Pb5SnZnTe7 (R3m) by r²SCAN → heat of formation -0.42 eV/atom